First-principles data

1. LuMoO₄ (space group P-1, no. 2), temperature: 300: Boltzmann equation in the hybrid HSE06 mean lattice thermal conductivity in HSE06 at 300 K 6.89 W/(m K), lattice thermal conductivity in its worst direction at 300 K by the Boltzmann equation in HSE06 4.95 W/(m K), ratio of the best direction's lattice thermal conductivity to the worst's at 300 K by the Boltzmann equation in HSE06 1.72, mean width of the phonons, as a share of their frequency, at 300 K by the Boltzmann equation in HSE06 1.68 %, share of the lattice thermal conductivity that is tunnelling between modes at 300 K by the Boltzmann equation in HSE06 3.74 %
2. ScV₂O₆ (space group P2₁, no. 4), temperature: 300: Boltzmann equation in the hybrid HSE06 (remark: without scattering by spins) mean lattice thermal conductivity in HSE06 at 300 K 3.19 W/(m K), lattice thermal conductivity in its worst direction at 300 K by the Boltzmann equation in HSE06 2.59 W/(m K), ratio of the best direction's lattice thermal conductivity to the worst's at 300 K by the Boltzmann equation in HSE06 1.56
3. CuCd₂GaS₄ (space group I-4, no. 82), temperature: 300: Boltzmann equation in the hybrid HSE06 mean lattice thermal conductivity in HSE06 at 300 K 6.51 W/(m K), lattice thermal conductivity in its worst direction at 300 K by the Boltzmann equation in HSE06 6.07 W/(m K), ratio of the best direction's lattice thermal conductivity to the worst's at 300 K by the Boltzmann equation in HSE06 1.11, mean width of the phonons, as a share of their frequency, at 300 K by the Boltzmann equation in HSE06 2.15 %, share of the lattice thermal conductivity that is tunnelling between modes at 300 K by the Boltzmann equation in HSE06 1.46 %
4. Y₅CuS₄ (space group I4/m, no. 87), temperature: 300: Boltzmann equation in the hybrid HSE06 (remark: without scattering by electrons; metallic, and in good metals electrons carry most of the heat; the lattice part leaves out scattering by electrons, so may be too high) mean lattice thermal conductivity in HSE06 at 300 K 22.91 W/(m K), lattice thermal conductivity in its worst direction at 300 K by the Boltzmann equation in HSE06 21.92 W/(m K), ratio of the best direction's lattice thermal conductivity to the worst's at 300 K by the Boltzmann equation in HSE06 1.14
5. HfSbTe (space group C2/m, no. 12), temperature: 300: Boltzmann equation in the hybrid HSE06 (remark: without scattering by electrons, k-mesh untested; metallic, and in good metals electrons carry most of the heat; the lattice part leaves out scattering by electrons, so may be too high) mean lattice thermal conductivity in HSE06 at 300 K 9.08 W/(m K), lattice thermal conductivity in its worst direction at 300 K by the Boltzmann equation in HSE06 7.79 W/(m K), ratio of the best direction's lattice thermal conductivity to the worst's at 300 K by the Boltzmann equation in HSE06 1.29
6. SrMg₂Ga₂N₄ (space group P4/m, no. 83), temperature: 300: Boltzmann equation in the hybrid HSE06 mean lattice thermal conductivity in HSE06 at 300 K 7.5 W/(m K), lattice thermal conductivity in its worst direction at 300 K by the Boltzmann equation in HSE06 4.87 W/(m K), ratio of the best direction's lattice thermal conductivity to the worst's at 300 K by the Boltzmann equation in HSE06 2.64, mean width of the phonons, as a share of their frequency, at 300 K by the Boltzmann equation in HSE06 1.27 %, share of the lattice thermal conductivity that is tunnelling between modes at 300 K by the Boltzmann equation in HSE06 3.92 %
7. YScSe₃ (space group Pnma, no. 62), temperature: 300: Boltzmann equation in the hybrid HSE06 mean lattice thermal conductivity in HSE06 at 300 K 1.5 W/(m K), lattice thermal conductivity in its worst direction at 300 K by the Boltzmann equation in HSE06 1.24 W/(m K), ratio of the best direction's lattice thermal conductivity to the worst's at 300 K by the Boltzmann equation in HSE06 1.35, mean width of the phonons, as a share of their frequency, at 300 K by the Boltzmann equation in HSE06 2.70 %, share of the lattice thermal conductivity that is tunnelling between modes at 300 K by the Boltzmann equation in HSE06 20.00 %
8. Hf2AgN (space group P63/mmc), temperature: 300: Boltzmann equation in the hybrid HSE06 (remark: without scattering by electrons; metallic, and in good metals electrons carry most of the heat; the lattice part leaves out scattering by electrons, so may be too high) mean lattice thermal conductivity in HSE06 at 300 K 7.91 W/(m K), lattice thermal conductivity in its worst direction at 300 K by the Boltzmann equation in HSE06 3.90 W/(m K), ratio of the best direction's lattice thermal conductivity to the worst's at 300 K by the Boltzmann equation in HSE06 2.54
9. Rb₂InGe₄As₇ (space group Cm, no. 8), temperature: 300: Boltzmann equation in the hybrid HSE06 mean lattice thermal conductivity in HSE06 at 300 K 1.21 W/(m K), lattice thermal conductivity in its worst direction at 300 K by the Boltzmann equation in HSE06 0.24 W/(m K), ratio of the best direction's lattice thermal conductivity to the worst's at 300 K by the Boltzmann equation in HSE06 10.65, mean width of the phonons, as a share of their frequency, in HSE06 at 300 K 1.8 %, share of the lattice thermal conductivity that is tunnelling between modes at 300 K by the Boltzmann equation in HSE06 6.58 %
10. Mg₂ZnO₃ (space group Immm, no. 71), temperature: 300: Boltzmann equation in the hybrid HSE06 mean lattice thermal conductivity in HSE06 at 300 K 16.7 W/(m K), lattice thermal conductivity in its worst direction at 300 K by the Boltzmann equation in HSE06 15.15 W/(m K), ratio of the best direction's lattice thermal conductivity to the worst's at 300 K by the Boltzmann equation in HSE06 1.24, mean width of the phonons, as a share of their frequency, at 300 K by the Boltzmann equation in HSE06 1.98 %, share of the lattice thermal conductivity that is tunnelling between modes at 300 K by the Boltzmann equation in HSE06 3.24 %
11. La₂SnTe (space group R-3m, no. 166), temperature: 300: Boltzmann equation in the hybrid HSE06 (remark: without scattering by electrons; metallic, and in good metals electrons carry most of the heat; the lattice part leaves out scattering by electrons, so may be too high) mean lattice thermal conductivity in HSE06 at 300 K 13.3 W/(m K), lattice thermal conductivity in its worst direction at 300 K by the Boltzmann equation in HSE06 12.84 W/(m K), ratio of the best direction's lattice thermal conductivity to the worst's at 300 K by the Boltzmann equation in HSE06 1.06
12. CdBeS₂ (space group I-42d, no. 122), temperature: 300: Boltzmann equation in the hybrid HSE06 mean lattice thermal conductivity in HSE06 at 300 K 9.55 W/(m K), lattice thermal conductivity in its worst direction at 300 K by the Boltzmann equation in HSE06 7.88 W/(m K), ratio of the best direction's lattice thermal conductivity to the worst's at 300 K by the Boltzmann equation in HSE06 1.32, mean width of the phonons, as a share of their frequency, at 300 K by the Boltzmann equation in HSE06 1.18 %, share of the lattice thermal conductivity that is tunnelling between modes at 300 K by the Boltzmann equation in HSE06 1.36 %